* monolayer HfNI stacked on monolayer phosphorene: r2SCAN+rVV10 with HSE06 band edges (remark: this method failed a lab check: barrier for holes) valence band discontinuity ΔEv (positive if higher in phosphorene) -0.136 eV
* monolayer HfNBr stacked on monolayer MoS2: r2SCAN+rVV10 with HSE06 band edges (remark: this method failed a lab check: barrier for holes) valence band discontinuity ΔEv (positive if higher in MoS2) 0.749 eV